Formula	Space group	Theory	Remark	Result
Sr6Sn2N	P-3m1, trigonal	DFT (r2SCAN)	-	average Bader volume per Sr atom 23.0 Å3; average Bader volume per Sn atom 63.1 Å3; average Bader volume per N atom 20.0 Å3
CsCoInF6	Imma, orthorhombic	r2SCAN+U	-	conduction-band effective mass along b 0.56 mₑ; electron effective mass along a 0.62 mₑ; electron effective mass along [001] 0.64 mₑ
Ca3Fe2Zr2SiO12	I41/acd	r2SCAN+U	-	formation energy relative to the convex hull 0.0 meV per atom; mass density 4.19 g/cc
NaTl2TiCl6	P-1, triclinic	r2SCAN+U+rVV10	-	Tl 6s electron count per atom (filled states) 2.0; normalized first moment of the occupied Tl 6s projected density of states about the VBM -4.06 eV; Tl 6p electron count per atom (filled states) 0.7; Ti 3d electron count per atom (filled states) 2.4; normalized first moment of the occupied Ti 3d projected density of states about the VBM -2.64 eV; Cl 3p electron count per atom (filled states) 5.5
UNi2In	Fm-3m	DFT (r2SCAN)	-	absorption cross section per unit volume of a small sphere in water from 400 to 700 nm 19 μm²/μm³; absorption cross section per unit volume of a small sphere in water from 700 to 1350 nm 6.2 μm²/μm³
Heusler Ru2TiSn	-	DFT (r2SCAN)	-	valence-band separation Ev1 − Ev2 0.00 eV
Li3PuCl7	Cm, monoclinic	r2SCAN+U	-	Pu local moment 3.87 Bohr magnetons
BaBr3	P21/m, monoclinic	r2SCAN+rVV10	-	absorptive part of the interband relative permittivity at 3 eV 0.08; absorptive part of the interband relative permittivity at 5 eV 0.02
Co13Ga3	Amm2, orthorhombic	DFT (r2SCAN)	-	magnetic moment 1.34 μ_B/atom
Sc2Ni2Sn	Cmmm	DFT (r2SCAN)	-	size of the Ni NMR quadrupolar coupling CQ 27.8 MHz; highest NQR transition frequency for Ni 14.1 MHz; electric field gradient Vzz at Sn -17.6 ×10²¹ V/m²; Sn quadrupolar asymmetry parameter ηQ 0.74
Sb2O2(CO3)	Cm, monoclinic	hybrid DFT (HSE06)	-	calculated minimum direct band gap 3.90 eV; calculated Eg^SOC 3.59 eV; calculated lowest direct bandgap including spin-orbit interaction 3.90 eV
C9H12N4S2	Fdd2, orthorhombic	r2SCAN+rVV10	-	electric field gradient Vzz at S 22.2 ×10²¹ V/m²; S quadrupolar asymmetry parameter ηQ 0.51; size of the S NMR quadrupolar coupling CQ 37.3 MHz; highest NQR transition frequency for S 19.5 MHz
MgAu10	C2/m, monoclinic	DFT (r2SCAN)	-	unscreened plasma energy of the conduction electrons 7.09 eV; smallest eigenvalue of the unscreened plasma frequency tensor 6.87 eV; negative of the ratio of the real to the imaginary part of the permittivity at 633 nm 3.8; absorptance averaged over the solar spectrum in the opaque limit 21 %; visible light transmittance of a 10 nm film 56 %; width of the photon-energy range with hyperbolic dispersion 0.00 eV
La2Ir3Al5	Ibam, orthorhombic	DFT (r2SCAN)	-	5d-projected local density of states at the Fermi level per eV per lanthanum atom 0.65; 4f-projected local density of states at the Fermi level per eV per lanthanum atom 0.073; 5d-projected local density of states at the Fermi level per eV per iridium atom 0.35; 3p-projected local density of states at the Fermi level per eV per aluminum atom 0.37
La2Nb2O5Se2	I4/mmm, tetragonal	DFT (r2SCAN)	metallic, and in good metals electrons carry most of the heat	K/μ 2.16; vl 5.52 km s⁻¹; vt 2.95 km s⁻¹; mean sound velocity vm 3.30 km s⁻¹; Debye temperature TD 375 K; minimum lattice thermal conductivity 0.93 W/(m·K)
C12H6N4O2Zn	Pc, monoclinic	r2SCAN+rVV10	-	formation energy relative to the convex hull 232 meV per atom; cohesive energy Ec 5.46 eV/atom; mass density 1.94 g/cc